Simulation summary

With DD-PBE0 on HSE06 geometries, we obtain for substitutional cadmium on the tin site in rutile tin dioxide (space group P42/mnm, tetragonal) (charge -1, spin 1/2, about C2h symmetry, nucleus: Cd with 6 O at 2.15 to 2.23 Å, part of the defect, 2.15 Å from the atom with the most spin) (remark: the isotropic part lacks core polarization) an isotropic ¹¹¹Cd hyperfine coupling a of 431 MHz and an axial ¹¹¹Cd hyperfine coupling b (A∥ = a + 2b) of -66.0 MHz.
Calculations on substitutional cadmium on the gallium site adjacent to substitutional cadmium on the gallium site in wurtzite gallium nitride (space group P63mc, hexagonal) (charge +1, spin 3/2, about C1 symmetry, nucleus: Cd with 4 N at 2.12 to 2.23 Å, part of the defect, 2.17 Å from the atom with the most spin) with PBEsol on HSE06 geometries (remark: the isotropic part lacks core polarization) yield an isotropic ¹¹¹Cd hyperfine coupling a of 89.0 MHz and an axial ¹¹¹Cd hyperfine coupling b (A∥ = a + 2b) of 4.17 MHz.